DFT results

DFT-r2SCAN predicts that an O atom (bonded to 3 In at 2.07 to 2.14 Å) in amorphous In-Ga-Zn-O (In:Ga:Zn = 3:1:2) (defect-free, melt-quenched sample 1) (remark: such values missed their lab check; a learned potential made the glass) has a quadrupole coupling C_Q of ¹⁷O of 4.98 MHz and a field-gradient asymmetry η of 0.12.
LAK on r2SCAN geometries gives an O atom (bonded to 2 In, 1 Ga and 1 Zn at 1.83 to 2.40 Å) in amorphous InGaZnO4 cooled from the melt at 270 K/ps (defect-free, melt-quenched sample 6) (remark: such values missed their lab check; a learned potential made the glass) a quadrupole coupling C_Q of ¹⁷O of 2.35 MHz.
DFT-r2SCAN gives an O atom (bonded to 1 In and 2 Zn at 1.87 to 2.09 Å) in amorphous In-Ga-Zn-O (In:Ga:Zn = 1:3:2) (defect-free, melt-quenched sample 5) (remark: such values missed their lab check; a learned potential made the glass) a quadrupole coupling C_Q of ¹⁷O of 4.48 MHz and a field-gradient asymmetry η of 0.30.
LAK on r2SCAN geometries predicts that an O atom (bonded to 4 In and 1 Zn; 3.47 Å from the defect) at an O vacancy holding one H (charge -1; as H on metal; the missing O was bonded to 3 In; nearest metals In at 1.9 Å, In at 2.0 Å, In at 2.4 Å, In at 2.7 Å and Zn at 4.0 Å) in amorphous In-Zn oxide (In:Zn = 5:1) (remark: such values missed their lab check; a learned potential made the glass; the structure isn't a minimum in HSE06; it may ionize in a larger cell; metals trap two of the electrons, and in HSE06 such forms are almost never as stable as charge +1; the sign means little, as η is near 1) has a quadrupole coupling C_Q of ¹⁷O of 1.29 MHz.
LAK on r2SCAN geometries predicts that an O atom (bonded to 3 Ga; 3.28 Å from the defect) at an O vacancy holding two H (charge +2; as one H on metal and a hydroxyl; the missing O was bonded to 3 Ga; nearest metals Ga at 1.8 Å, Ga at 1.9 Å, Ga at 2.2 Å, Ga at 2.8 Å and Ga at 2.9 Å) in amorphous Ga2O3 (remark: such values missed their lab check; a learned potential made the glass) has a quadrupole coupling C_Q of ¹⁷O of 5.79 MHz.
LAK on r2SCAN geometries gives an O atom (bonded to 3 In and 1 Zn; 2.66 Å from the defect) at an O vacancy (charge +2; the missing O was bonded to 2 In and 1 Zn; nearest metals In at 2.2 Å, Zn at 2.4 Å, In at 2.4 Å, In at 3.1 Å and Zn at 3.2 Å) in amorphous In-Ga-Zn-O (In:Ga:Zn = 2:1:1) (remark: such values missed their lab check; a learned potential made the glass) a quadrupole coupling C_Q of ¹⁷O of -2.86 MHz.
HSE06 on r2SCAN geometries gives an O atom (bonded to 4 Zn; 2.86 Å from the defect) at an O vacancy holding one H (charge -1; as H on metal; the missing O was bonded to 1 In, 1 Ga and 2 Zn; nearest metals Zn at 1.6 Å, In at 1.6 Å, Zn at 2.1 Å, Zn at 2.4 Å and Ga at 2.9 Å) in amorphous In-Ga-Zn-O (In:Ga:Zn = 1:1:4) (remark: such values missed their lab check; a learned potential made the glass; it may ionize in a larger cell; metals trap two of the electrons, and in HSE06 such forms are almost never as stable as charge +1) a quadrupole coupling C_Q of ¹⁷O of -2.57 MHz.
HSE06 on r2SCAN geometries gives an O atom (neighbours In at 2.16 Å (which has 5 O), In at 2.16 Å (5 O), In at 2.23 Å (5 O), In at 2.28 Å (5 O); 2.29 Å from the defect) at an O vacancy (charge +2; the missing O was bonded to 4 In; nearest metals In at 2.2 Å, In at 2.4 Å, In at 2.4 Å, In at 2.7 Å and In at 4.0 Å) in amorphous In2O3 (remark: such values missed their lab check; a learned potential made the glass) a quadrupole coupling C_Q of ¹⁷O of 1.52 MHz and a field-gradient asymmetry η of 0.47.
HSE06 on r2SCAN geometries predicts that an O atom (bonded to 1 In and 3 Ga; 2.63 Å from the defect) at interstitial H (charge -1; as a hydroxyl; nearest metals Ga at 2.5 Å, In at 2.5 Å, Ga at 2.6 Å, Ga at 3.0 Å and Ga at 3.0 Å) in amorphous In-Ga-Zn-O (In:Ga:Zn = 2:3:1) (remark: such values missed their lab check; a learned potential made the glass; it may ionize in a larger cell; metals trap two of the electrons, and in HSE06 such forms are almost never as stable as charge +1) has a quadrupole coupling C_Q of ¹⁷O of 3.60 MHz.
DFT-r2SCAN predicts that an O atom (neighbours Ga at 1.79 Å (which has 4 O), In at 2.09 Å (5 O), In at 2.13 Å (5 O); 2.31 Å from the defect) at an O vacancy holding one H (charge +1; as H on metal; the missing O was bonded to 2 In, 1 Ga and 1 Zn; nearest metals Zn at 1.9 Å, In at 2.2 Å, Ga at 2.4 Å, In at 2.6 Å and Zn at 3.1 Å) in amorphous In-Ga-Zn oxide (In:Ga:Zn = 2:1:2) (remark: such values missed their lab check; a learned potential made the glass) has a quadrupole coupling C_Q of ¹⁷O of 4.78 MHz and a field-gradient asymmetry η of 0.49.
LAK on r2SCAN geometries predicts that an O atom (bonded to 2 In and 1 Ga; 3.27 Å from the defect) at interstitial H (charge -1; as H on metal; nearest metals Ga at 1.6 Å, Zn at 2.0 Å, In at 2.7 Å, Zn at 3.0 Å and Zn at 3.3 Å) in amorphous In-Ga-Zn oxide (In:Ga:Zn = 4:2:3) (remark: such values missed their lab check; a learned potential made the glass; usually not the lowest form at this charge) has a quadrupole coupling C_Q of ¹⁷O of 4.96 MHz.
HSE06 on r2SCAN geometries predicts that an O atom (bonded to 2 In, 1 Ga and 1 Zn at 1.87 to 2.44 Å) in amorphous In-Ga-Zn-O (In:Ga:Zn = 1:1:2) (defect-free, melt-quenched sample 5) (remark: such values missed their lab check; a learned potential made the glass) has a quadrupole coupling C_Q of ¹⁷O of 4.93 MHz.
LAK on r2SCAN geometries predicts that an O atom (bonded to 3 In and 1 Zn at 1.99 to 2.37 Å) in amorphous oxide of In and Zn in the atomic ratio 2:1 (defect-free, melt-quenched sample 1) (remark: such values missed their lab check; a learned potential made the glass) has a quadrupole coupling C_Q of ¹⁷O of -1.68 MHz.
DFT-r2SCAN gives an O atom (bonded to 1 In and 2 Ga at 1.88 to 2.13 Å) in amorphous In-Ga-Zn oxide (In:Ga:Zn = 2:2:1) (defect-free, quenched sample 1) (remark: such values missed their lab check; a learned potential made the glass) a quadrupole coupling C_Q of ¹⁷O of 5.13 MHz and a field-gradient asymmetry η of 0.28.
DFT-r2SCAN predicts that an O atom (bonded to 2 Ga and 1 Zn; 3.47 Å from the defect) at an O vacancy holding one H (charge +1; as H on metal; the missing O was bonded to 2 Ga and 1 Zn; nearest metals Ga at 1.8 Å, Zn at 2.2 Å, Ga at 2.8 Å, Ga at 3.1 Å and Ga at 3.3 Å) in amorphous oxide of Ga and Zn in the atomic ratio 2:1 (remark: such values missed their lab check; a learned potential made the glass; the sign means little, as η is near 1) has a quadrupole coupling C_Q of ¹⁷O of 4.48 MHz and a field-gradient asymmetry η of 0.98.
HSE06 on r2SCAN geometries gives an O atom (bonded to 1 In and 2 Zn; 2.74 Å from the defect) at an O vacancy holding one H (charge +1; as H on metal; the missing O was bonded to 4 In; nearest metals In at 1.9 Å, In at 2.3 Å, In at 2.3 Å, In at 2.4 Å and In at 3.8 Å) in amorphous In-Ga-Zn-O (In:Ga:Zn = 5:1:6) (remark: such values missed their lab check; a learned potential made the glass) a quadrupole coupling C_Q of ¹⁷O of -5.71 MHz.
HSE06 on r2SCAN geometries predicts that an O atom (bonded to 1 In and 2 Ga; 3.03 Å from the defect) at an O vacancy (charge 0; the missing O was bonded to 1 In, 2 Ga and 1 Zn; nearest metals Ga at 1.6 Å, In at 1.6 Å, Zn at 1.9 Å, Ga at 3.2 Å and Ga at 3.2 Å) in amorphous In-Ga-Zn-O (In:Ga:Zn = 1:2:1) (remark: such values missed their lab check; a learned potential made the glass; includes a lasting rearrangement of the glass) has a quadrupole coupling C_Q of ¹⁷O of 5.56 MHz.
LAK on r2SCAN geometries gives an O atom (bonded to 3 In and 1 Zn; 3.69 Å from the defect) at an O vacancy holding one H (charge -1; as H on metal; the missing O was bonded to 2 In and 1 Zn; nearest metals In at 1.6 Å, In at 2.1 Å, In at 2.2 Å, Zn at 2.6 Å and Zn at 3.1 Å) in amorphous In-Ga-Zn-O (In:Ga:Zn = 3:1:1) (remark: such values missed their lab check; a learned potential made the glass; it may ionize in a larger cell; metals trap two of the electrons, and in HSE06 such forms are almost never as stable as charge +1) a quadrupole coupling C_Q of ¹⁷O of 2.80 MHz.
HSE06 on r2SCAN geometries predicts that an O atom (bonded to 4 Zn at 1.87 to 2.17 Å) in amorphous oxide of In and Zn in the atomic ratio 1:3 (defect-free, melt-quenched sample 3) (remark: such values missed their lab check; a learned potential made the glass) has a quadrupole coupling C_Q of ¹⁷O of 1.88 MHz.